Computed values

[DFT (r2SCAN)] CoNd2BaS5 (101) surface in I4/mcm, outermost layer a half layer of S, subsurface Nd: surface energy = 0.80 J/m²
[hybrid DFT (HSE06)] θ-Al2O3 in C2/m, N on O's site next to a vacancy of Al (remark: N_O–v_Al(-4) may not be converged; N_O–v_Al can rearrange into a lower defect; shallow levels aren't counted): lowest stable charge = -4 e
[r²SCAN with HSE06 band edges] 3C-SiC in F-43m, interstitial H, in the growth that favours it most: formation energy with Fermi level at valence band top (charge +1) = 1.29 eV, formation energy with Fermi level at valence band top (charge -1) = 4.90 eV
[DFT (r2SCAN)] SnNbNi2 (100) surface in Fm-3m, outermost layer a half layer of NbSn, subsurface 2 Ni: surface energy = 1.85 J/m²
[DFT (r2SCAN)] orthorhombic Sr2Ge (100) surface in Pnma, outermost layer Sr, subsurface Sr: surface energy = 0.70 J/m²
[r²SCAN with HSE06 band edges] Ba3P6O6N8 in P-3, F on O's site, in equilibrium with the phases into which the crystal would decompose (remark: further charges may be stable): formation energy with Fermi level in mid gap = 2.05 eV
[DD-RSH-CAM] Ta3N5 in Cmcm, P on the Ta site, site 8f at 0 0.13 0.56: transition level above valence band (+4/+3) = 1.09 eV, transition level below conduction band (+4/+3) = 1.27 eV
[DFT (r2SCAN)] MgSrAsF (100) surface in P4/nmm, outermost layer MgSrAsF, subsurface MgSrAsF, from the bulk band edges: ionization potential = 4.08 eV
[hybrid DFT (HSE06)] TlF3 (010) surface in Pnma, outermost layer F, subsurface TlF, from the bulk band edges: ionization potential = 11.28 eV
[DFT (r2SCAN)] AlCu2IrSc4 (0001) surface in R-3m, outermost layer Cu, subsurface Sc and, on the other side, outermost layer Sc, subsurface Ir: mean surface energy = 1.47 J/m², mean tensile surface stress averaged over directions = 1.3 N/m
[DFT (r2SCAN)] La4PdAu3 in Pmm2, (010) surface, ending in La2Au2 over La2PdAu and, on the other side, ending in La2PdAu over La2Au2: mean surface energy = 0.97 J/m², mean tensile surface stress averaged over directions = 1.0 N/m
[r²SCAN+rVV10 with HSE06 band edges] NaRbS in P4/nmm, N on the S site: zero phonon line (hole capture at charge -1) = 2.84 eV, relaxation energy (hole capture at charge -1) = 0.56 eV, mean phonon energy (hole capture at charge -1) = 26 meV, lower bound on the Huang Rhys factor (hole capture at charge -1) = 21.2, classical barrier to nonradiative capture (hole capture at charge -1) = 2.34 eV, emission peak if radiative (hole capture at charge -1) = 2.29 eV
[hybrid DFT (HSE06)] A-type La2O3, F on the O site complexed with Ge on the La site: transition level above valence band (+2/0) = 3.33 eV, transition level below conduction band (+2/0) = 1.98 eV
[DFT (r2SCAN)] Bi2BaB4O10 (010) surface in P21/c, outermost layer O (out of BaBO2), subsurface a half layer of O, O, BaBO (out of BaBO2) and B: filled surface states above valence top = 0.76 eV, empty surface states below conduction bottom = 0.77 eV, tensile surface stress averaged over directions = 0.4 N/m
[DFT (r2SCAN)] IrBi2O6 (100) surface in Pc, outermost layer a half layer of O, subsurface O and Ir: work function = 6.62 eV
[hybrid DFT (HSE06)] 4H-AlN (10-10) surface in P63mc, outermost layer AlN, subsurface Al2N2, from the bulk band edges: electron affinity = 1.39 eV [experiment: AlN (wurtzite, P63mc): electron affinity 1.9 eV (298 K)]